Computed values

Task: estimate the LAK on r2SCAN geometries result for a Zn atom (bonded to 4 O at 1.94 to 2.10 Å) in amorphous oxide of In and Zn in the atomic ratio 2:1 (defect-free, quenched sample 3) (remark: such values missed their lab check; a learned potential made the glass).
Answer: zinc-67 quadrupolar coupling C_Q 42.4 MHz

Q: What does harmonic transition-state theory on rev-vdW-DF2 give for the decomposition of surface-bound (CH₃)₃CNH₂ to surface-bound CH₃C(CH₂)(CH₃)NH₂ and H on Rh(111) with 3.0 coadsorbed PF₃ per nm² (1.01 nm² cell) (remark: this method missed its lab check on clean surfaces' barriers; may be too fast, as any rise to the separated fragments isn't counted)?
A: The 200 °C forward rate constant, log10(k/s⁻¹) is 4.9, the 300 °C forward rate constant, log10(k/s⁻¹) is 6.2 and the 400 °C forward rate constant, log10(k/s⁻¹) is 7.1.

Q: What does HSE06 + a hydrogenic model with r2SCAN's band mass give for Ag_Pb in rock-salt lead sulphide (remark: spin-orbit coupling matters here, and is left out; less sure for a partly filled d or f shell; this method missed its lab check)?
A: The E(-/0) - E_VBM is 0.00 eV and the E_CBM - E(-/0) is 0.80 eV.

Task: estimate the PBE0-D3(BJ) on r2SCAN+rVV10 geometries result for the reaction P-O + HCl → P-Cl + H-O of one molecule with one P-O bond in BPSG with an atomic ratio B:P:Si = 3:2:14 (modeled as Si₂₈B₆P₄O₇₅) (lowest found in a search over such bonds) (remark: the same calculation in r2SCAN+rVV10 missed its lab check on reaction energies; the glass is a bond-switching model).
Answer: Δ_rE relative to the infinitely separated molecule and glass, negative if exoergic -0.11 eV

Task: estimate the scalar-relativistic ωB97M-V result for an isolated pair of neutral Ta and Hg atoms (lowest electronic state found, classical scattering by the repulsive part of the potential, by centre-of-mass energy) (remark: not checked against measurements).
Answer: MTCS at 100 eV 5.68 Å², MTCS at 300 eV 3.73 Å², MTCS at 1000 eV 2.23 Å² and MTCS at 3000 eV 1.31 Å²

Task: estimate the transition-state theory on RPBE result for a single Ni adatom at a close-packed step of fcc Co(100) (remark: the same calculation in r2SCAN+rVV10 missed its lab check on barriers).
Answer: terrace diffusion hop rate per path at 25 °C 970 s⁻¹, terrace diffusion hop rate per path at 100 °C 79000 s⁻¹, terrace diffusion hop rate per path at 250 °C 1.2e+07 s⁻¹ and terrace diffusion hop rate per path at 400 °C 1.9e+08 s⁻¹

Q: What does RPBE on r2SCAN+rVV10 geometries give for a shorted metal-ferroelectric-metal structure of Pca2_1 Hf₀.₅Zr₀.₅O₂(001) with W(110) as top and bottom electrodes (8 cation planes thick, ordered alloy, bcc W strained to fit the film, abrupt single-domain model, polarization counted from cubic fluorite, with Mo in place of the metal of the electrode's first plane at its top interface, polarized toward the top interface) (remark: not checked against measurements)?
A: The shift of the top interface's electron barrier from the unmodified interface's is -0.38 eV.

Q: What does harmonic transition-state theory on optB88-vdW//rev-vdW-DF2 give for the reaction SiH3CH3* → CH3* + SiH3* on Si-terminated Mo3Si(110) precovered with 7.4 CH3 per nm² (1.35 nm² cell) (remark: the same calculation in rev-vdW-DF2 missed its lab check on clean surfaces' barriers; the layer rearranges into a higher form than its reference, and a lower one may exist; the layer has a lower arrangement that the search missed)?
A: The 200 °C forward rate constant, log10(k/s⁻¹) is 3.1, the 300 °C forward rate constant, log10(k/s⁻¹) is 4.8 and the 400 °C forward rate constant, log10(k/s⁻¹) is 6.0.

Task: estimate the HSE06 hybrid DFT result for a F_O-F_O pair in hafnium zirconate (HfZrO₄) (No. 7) (polar orthorhombic phase, Hf and Zr in alternate (001) planes, charge +1, spin 1/2, on the O site with 1 Hf and 2 Zr at a mean 2.11 Å and the O site with 2 Hf and 1 Zr at a mean 2.11 Å, about C1 symmetry, nucleus: Zr with 5 O at 2.13 to 2.22 Å and 2 F at 2.18 to 2.33 Å, with the most spin) (remark: hardly checked against measurements for such a metal; this charge is never the stable one; the orbital term is left out, and may be large; the isotropic part lacks core polarization).
Answer: Zr-91 spin-dipolar hyperfine constant A_dip (A∥ = A_iso + 2A_dip) -22.6 MHz

Q: What does HISS give for Ti on Hf's site next to interstitial N in monoclinic HfO2 (P21/c) (net spin 0 μB at charge -1 and 1 μB at charge -2, in a metastable form at charge -1) (remark: one charge is never the lowest (negative U); such values missed their lab check)?
A: The classical (Franck-Condon) emission energy for radiative electron capture at charge -1 is 1.30 eV and the optical ionization energy (vertical) for electron detrapping from charge -2 is 3.36 eV.

Task: estimate the r2SCAN + T-matrix and Boltzmann transport result for Au_In in IGZO (ZnInGaO₄) (No. 160) (ordered model, charge +2, no free-carrier scattering, 1e20 defects/cm³) (remark: this method missed its lab check on dopants that give free carriers; the defect's scattering is probably a little low; the change in the bonds probably reaches beyond the atoms calculated; the real, disordered material conducts heat much less well).
Answer: phonon thermal conductivity parallel to the c-axis at T = 300 K 15.0 W/mK

Task: estimate the optB88-vdW//rev-vdW-DF2 result for NO(ads) on Ir(100) (1.19 nm² cell) (remark: a forced packing, past saturation).
Answer: average binding energy per adsorbate at 14.3 per nm², with negative meaning bound -1.93 eV and average binding energy per adsorbate at 15.1 per nm², with negative meaning bound -1.69 eV

Q: What does PBEsol on r2SCAN+rVV10 geometries give for perovskite-type SrZrO₃ with 2 Ga on the Zr sublattice and 1 vacancy on the O sublattice per 8 formula units (lowest arrangement found, stress-free, space group Amm2, pseudocubic axes a ≤ b ≤ c) (remark: not checked against measurements)?
A: The average strontium Born charge along a is 2.51 e, the average Born effective charge of Sr along the b axis is 2.51 e, the average Born effective charge of Sr along the c axis is 2.51 e, the average zirconium Born charge along a is 5.70 e, the average Born effective charge of Zr along the b axis is 5.70 e and the average Born effective charge of Zr along the c axis is 5.92 e.

Task: estimate the RPBE//rev-vdW-DF2 result for loss of CH₃CH(CH₂)CH₃ from adsorbed Zr(CH₃CH(CH₂)CH₃)Br₃, giving ZrBr₃* + CH₃CH(CH₂)CH₃* on Al-terminated D023-ZrAl₃(110) (remark: this method puts whole depositions too far uphill).
Answer: energy change of the surface reaction, each species adsorbed on its own -0.04 eV

Q: What does binary-encounter-Bethe (BEB) theory on G0W0 levels//ωB97X-D3(BJ) give for gaseous TeOF3 (name: trifluorooxotellurium) (remark: not checked against measurements)?
A: The electron energy at which the ionization cross section peaks is 104 eV.

Q: What does r2SCAN+rVV10 give for the band of the rock of OH2 bonded to La (mixed with the wag of OH2 bonded to La; one mode per cell) at the reacting site after the step La-O-H* + Hf(NMe2)4 → La-O-Hf(NMe2)3* + HNMe2 (earlier: LaCp3 binds at O-H and loses Cp as CpH, then H2O replaces the grafted group's Cp with OH, releasing CpH (twice)) on α-cristobalite SiO2(101) with 4.9 single silanols per nm² (1.6 nm² cell) (remark: other bonds also changed, which the equation doesn't show; the product may have lower forms)?
A: The relative contribution of the named vibration to the band is 39 %.